{"compound": "Mo(110)-(2×1) with 0.5 ML of O in threefold hollow sites", "system": "C atom (in CH3AlCl; bonded to 3 H and Al) of reacted AlMe2Cl (split into CH3AlCl (on Mo and O) and CH3 (on Mo)), θ = 0.89 nm⁻²", "method": "RPBE ΔSCF on r2SCAN+rVV10 geometries", "remark": "not checked against measurements; other products may be lower; the hole is probably overscreened in this small cell", "C 1s binding energy shift relative to C bonded to 3 H and Al in gas-phase AlMe2Cl, with the work function of the adsorbate-free surface added [eV]": -0.80}
{"compound": "dissociative (e,2e) ionization of gas-phase CF3CF2CH3 to CF3⁺ and neutral CH3CF2", "system": "parent molecule: 1,1,1,2,2-pentafluoropropane", "method": "PBE0-D3(BJ)//ωB97X-D3(BJ)", "thermodynamic threshold energy at 0 K [eV]": 12.92}
{"compound": "amorphous InGaZnO_x (In/Ga/Zn molar ratio 4/2/3)", "system": "Ga atom (bonded to 5 O at 1.85 to 2.31 Å), non-defective cell, melt-quench realization 6", "method": "DFT-r2SCAN", "remark": "such values missed their lab check; a learned potential made the glass", "nuclear quadrupole coupling constant C_Q of ⁷¹Ga [MHz]": 16.9, "electric field gradient asymmetry parameter": 0.20}
{"compound": "clean (0001) facet of Ru", "system": "reaction benzotriazole → C6H4N3* + H* (by C-H scission), 1.01 nm² supercell", "method": "r2SCAN+rVV10", "dTS(C–H) of the bond cleaved in the reaction [Å]": 1.55, "lower bound on the imaginary frequency along the reaction coordinate at the transition state [1/cm]": 885}